Simulation summary

Task: estimate the DFT (r2SCAN) result for Y3ScP4 in P2/c.
Answer: real permittivity ε′ at 633 nm 8.2 and imaginary part of the dielectric function at 633 nm 11

Q: What does DFT (r2SCAN) give for nickel digermanide in Fm-3m?
A: The real permittivity ε′ at 633 nm is 13 and the imaginary part of the dielectric function at 633 nm is 29.